First-principles data

Within r2SCAN, ScMgAg₂F₇ (Imm2, orthorhombic) is found to have an effective mass of electrons along the crystallographic a axis of 0.60 m0, an electron effective mass along [010] of 0.62 m0 and a me*[001] of 0.63 m0.
Cs2CuF4 (Cmce) was studied in r2SCAN, where its me*[001] equals 11 m0 and its electron effective mass along [010] equals 11 m0.